Crystal & Space group & Method & Remark & Result \\
\hline
PtNi$_{3}$Al$_{4}$ & Cmmm & WC & - & DOS near E$_{F}$ (about ±0.2 eV) 0.381 states/eV per atom \\
Cd3Zn3S2Se4 & Cm & DFT (PBEsol) & without LO-TO splitting & highest phonon wavenumber at q = 0 (without LO–TO splitting) 301 cm^-1 \\